Within rev-vdW-DF2, the band of the Si-O stretch of OH bonded to Si (the lower in wavenumber of 2 such; one mode per cell) at the reacting site after the step O-H* + Hf(NEtMe)4 → O-Hf(NEtMe)3* + HNEtMe on amorphous SiO2 surface model (OH coverage = 4.1 nm⁻²) (1.5 nm² cell) (remark: such values missed their lab check in r2SCAN+rVV10; one small patch, and a learned potential made the glass; the product may have lower forms) is found to have a harmonic wavenumber of 902 cm-1.